Simulation summary

SrLaAlGeO6 (space group F-43m, #216) was studied in r²SCAN, where its density equals 6.40 g/cm³, its energy above competing phases equals 30 meV/atom and its cohesive energy equals 6.07 eV/atom.